Simulation summary

monoclinic Na2CuV2O4F6·2H2O (space group P21/c, #14) was studied in r2SCAN meta-GGA, where its stiffness matrix element C44 equals 29.2 GPa, its stiffness matrix element C55 equals 19.1 GPa, its stiffness matrix element C66 equals 35.7 GPa, its stiffness matrix element C15 equals 8.2 GPa, its stiffness matrix element C25 equals 0.1 GPa and its stiffness matrix element C35 equals 2.5 GPa.

Within r2SCAN+rVV10 shifted to the HSE06 gap, C7H9N (space group Fdd2) is found to have a RI at 589 nm (along a) of 1.53, a refractive index along the b axis at 589 nm of 1.83 and a refractive index n_c at 589 nm of 1.81.

TiMnGa (space group P63/mmc) was studied in r2SCAN meta-GGA, where its real part ε_1 of the complex permittivity for 633 nm light equals 1.1 and its imaginary part of the dielectric constant at a wavelength of 633 nm equals 23.

orthorhombic VMo3 intermetallic (space group Immm, #71) was studied in r2SCAN meta-GGA (remark: metallic, and in good metals electrons carry most of the heat), where its electronic contribution to the thermal conductivity at room temperature (Wiedemann–Franz law) equals 150 W m-1 K-1, its ratio of bulk modulus to shear modulus equals 2.28, its longitudinal speed of sound equals 6.57 km s⁻¹, its transverse wave speed c_T equals 3.46 km s⁻¹, its average sound speed v_avg equals 3.86 km s⁻¹, its characteristic Debye temperature Θ equals 467 K and its lower limit of lattice thermal conductivity equals 1.2 W m-1 K-1.

trigonal LaMgPd2P2 (lanthanum magnesium palladium phosphide) (space group P-3m1, #164) was studied in r2SCAN meta-GGA, where its lanthanum electric field gradient (V_zz) equals 0.67 ×10²¹ V/m², its EFG asymmetry parameter η at the La site equals 0.00, its magnitude of the La quadrupole coupling constant equals 3.34 MHz, its highest-frequency La NQR line equals 0.716 MHz, its magnesium electric field gradient (V_zz) equals 0.25 ×10²¹ V/m² and its EFG asymmetry parameter η at the Mg site equals 0.00.

NbAs2 (space group C2/m) was studied in r2SCAN meta-GGA, where its average Bader charge of Nb equals 1.29 e and its average Bader charge of As equals -0.65 e.

Within r2SCAN meta-GGA, PtAu2Sn4 (space group C2/m) is found to have a C_abs/V of a small sphere in water (400–700 nm) of 12 μm²/μm³ and a C_abs/V of a small sphere in water (700–1350 nm) of 3.9 μm²/μm³.

Ti8ZnSb2 (space group C2/m) was studied in r2SCAN meta-GGA, where its 3d-projected local density of states at the Fermi level per eV per titanium atom equals 0.79, its 3d-projected local density of states at the Fermi level per eV per zinc atom equals 0.021, its 5s-projected local density of states at the Fermi level per eV per antimony atom equals 0.013 and its 5p-projected local density of states at the Fermi level per eV per antimony atom equals 0.13.

triclinic Tl2AsHS4 (space group P1, #1) was studied in r2SCAN+rVV10 shifted to the HSE06 gap, where its n_∞ equals 2.58, its ion-clamped dielectric constant equals 6.68, its refractive index n (λ = 589 nm) equals 2.82, its double refraction at long wavelengths equals 0.130, its 589 nm birefringence equals 0.196 and its threshold energy for direct absorption of 1 per micrometer equals 2.87 eV.

monoclinic BaAgZnF6 (barium silver zinc fluoride) (space group C2, #5) was studied in r2SCAN meta-GGA, where its calculated lowest direct bandgap equals 1.13 eV.

Within r2SCAN meta-GGA, NiSi3 (space group P21/m) is found to have a per-atom electron population of the occupied Ni(3d) states of 8.8, an occupied Ni 3d band center relative to the Fermi level of -3.89 eV, a per-atom electron population of the occupied Si(3p) states of 2.8 and an occupied Si 3p band center relative to the Fermi level of -5.04 eV.

Mg4SnSb (space group P4/mmm) was studied in r2SCAN meta-GGA, where its average Bader charge of Mg equals 1.47 e, its average Bader charge of Sn equals -3.17 e and its average Bader charge of Sb equals -2.70 e.